DFT results

compound, space group, case, functional, remark, result, experimental value
AuIn₃, Fm3̄m, -, PBE, -, mean density of states in a window of roughly ±0.2 eV centred on EF 0.398 states/eV per atom, -
PtPdGeSi, Pm, at 7.5 GPa, LDA, -, mean density of states in a window of roughly ±0.2 eV centred on EF 0.263 states/eV per atom, -
hcp Al, -, -, optB88-vdW, -, mean density of states in a window of roughly ±0.2 eV centred on EF 0.433 states/eV per atom; ⟨vF⟩ 14.91 10⁵ m/s, -
GeIr₃PdSi₃, Pm, on the lattice of PdNi3GeSi3, PBEsol, -, mean density of states in a window of roughly ±0.2 eV centred on EF 0.298 states/eV per atom, -
antiperovskite Mn4N, Pm-3m, -, PBE, doubtful, mean density of states in a window of roughly ±0.2 eV centred on EF 1.009 states/eV per atom; spin polarisation near the Fermi level 56.49 %; highest spin magnetic moment among all atomic sites 3.307 μ_B, "ordered moment 3.53 μB (ε, for Mn, 300 K, corner site Mn I (0,0,0), neutron diffraction)"
MoP, P6̄m2, -, PBE, -, mean density of states in a window of roughly ±0.2 eV centred on EF 0.411 states/eV per atom; ⟨vF⟩ 5.942 10⁵ m/s, -
AlAsNb₆, Pm3̄, on the lattice of Nb6AlSb, PBEsol, -, mean density of states in a window of roughly ±0.2 eV centred on EF 1.309 states/eV per atom, -
Hg₂PdPt, C2/m, -, PBE, -, mean density of states in a window of roughly ±0.2 eV centred on EF 0.409 states/eV per atom; ⟨vF⟩ 6.905 10⁵ m/s, -
Ta3Si5, Pmmm, -, optB86b-vdW, -, mean density of states in a window of roughly ±0.2 eV centred on EF 0.366 states/eV per atom, -
K2CoTiO4, Pmm2, -, PBE, doubtful, mean density of states in a window of roughly ±0.2 eV centred on EF 0.213 states/eV per atom; spin polarisation near the Fermi level -9.00 %; highest spin magnetic moment among all atomic sites 0.279 μ_B, -
Ge₆TiVW, P2, +1.2% uniaxial strain along [010], r2SCAN, -, mean density of states in a window of roughly ±0.2 eV centred on EF 0.445 states/eV per atom, -
Ti2VWMn4, R-3m, -, AM05, -, mean density of states in a window of roughly ±0.2 eV centred on EF 0.645 states/eV per atom; highest spin magnetic moment among all atomic sites 0.001 μ_B, -
Mo₂S₂Sb, P2₁/m, -1% uniaxial strain along [001], PBE, -, mean density of states in a window of roughly ±0.2 eV centred on EF 0.339 states/eV per atom; E(ε) − E(0) 0.518 meV/atom; σ_uniaxial (tensile > 0) -0.802 GPa, -
C₂GaV, P3m1, +2.4% biaxial strain in the (0001) plane, PBEsol, -, mean density of states in a window of roughly ±0.2 eV centred on EF 0.299 states/eV per atom; E(ε) − E(0) 14.42 meV/atom; mean in-plane normal stress in the tension-positive convention 8.358 GPa, -
B₂FePd₃, Fmm2, -, LDA, not the ground state, mean density of states in a window of roughly ±0.2 eV centred on EF 0.704 states/eV per atom; spin polarisation near the Fermi level -43.69 %; highest spin magnetic moment among all atomic sites 2.532 μ_B, -
Al₂CaGe₂, P3̄m1, -, LDA, -, mean density of states in a window of roughly ±0.2 eV centred on EF 0.118 states/eV per atom, -
BaO₆Ru₂Sn, Imm2, -, PBE, -, mean density of states in a window of roughly ±0.2 eV centred on EF 0.636 states/eV per atom; spin polarisation near the Fermi level -17.39 %; highest spin magnetic moment among all atomic sites 0.610 μ_B, -
AsCdPSn, R3m, -, WC, doubtful, mean density of states in a window of roughly ±0.2 eV centred on EF 0.094 states/eV per atom, -
PbSTeZn, P4/mmm, -, SCAN, -, mean density of states in a window of roughly ±0.2 eV centred on EF 0.313 states/eV per atom; ⟨vF⟩ 5.600 10⁵ m/s, -
NiAs-type NiTe, -, -3% uniaxial strain along [0001], PBEsol, -, mean density of states in a window of roughly ±0.2 eV centred on EF 0.608 states/eV per atom; E(ε) − E(0) 6.939 meV/atom; σ_uniaxial (tensile > 0) -4.186 GPa, -
Ag₂CoPb, Fm3̄m, -, PBE, not the ground state, mean density of states in a window of roughly ±0.2 eV centred on EF 1.761 states/eV per atom; ⟨vF⟩ 1.646 10⁵ m/s; spin polarisation near the Fermi level -83.27 %; highest spin magnetic moment among all atomic sites 1.589 μ_B, -
Pt₃SSe₃Te₂, P3m1, -, optB88-vdW, doubtful, mean density of states in a window of roughly ±0.2 eV centred on EF 0.304 states/eV per atom, -
BiGaInP, Pmm2, -, revPBE, -, mean density of states in a window of roughly ±0.2 eV centred on EF 0.096 states/eV per atom, -
Ge₄Si₃Zr, Amm2, -, revPBE, doubtful, mean density of states in a window of roughly ±0.2 eV centred on EF 0.152 states/eV per atom, -
MoSnS4, C2/m, -, rev-vdW-DF2, -, mean density of states in a window of roughly ±0.2 eV centred on EF 0.422 states/eV per atom, -
ordered Ta₀.₅Nb₀.₅P, Pmm2, "-1.5% biaxial strain in the (010) plane, other dimensions held", r2SCAN, -, mean density of states in a window of roughly ±0.2 eV centred on EF 0.092 states/eV per atom; E(ε) − E(0) 10.90 meV/atom; mean in-plane normal stress in the tension-positive convention -7.365 GPa, -
InSe, Pnma, -, PBEsol, -, mean density of states in a window of roughly ±0.2 eV centred on EF 0.263 states/eV per atom; total energy with respect to the Pnnm structure 101.6 meV/atom, -
Pd₄S, P4̄2₁c, -, SCAN, -, mean density of states in a window of roughly ±0.2 eV centred on EF 0.507 states/eV per atom, -
HfTa₃, Cmmm, -3% uniaxial strain along [001], LAK, -, mean density of states in a window of roughly ±0.2 eV centred on EF 1.310 states/eV per atom, -
Au3Cu3Sn2, Amm2, -, r2SCAN, -, mean density of states in a window of roughly ±0.2 eV centred on EF 0.259 states/eV per atom, -
Ta3Hf2C5, C2/m, on the lattice of Ta3Ti2C5, PBEsol, -, mean density of states in a window of roughly ±0.2 eV centred on EF 0.254 states/eV per atom, -
ordered Sn₀.₂₅Ge₀.₆₂₅Si₀.₁₂₅, R3m, -1% biaxial strain in the (0001) plane, PBEsol, -, mean density of states in a window of roughly ±0.2 eV centred on EF 0.167 states/eV per atom, -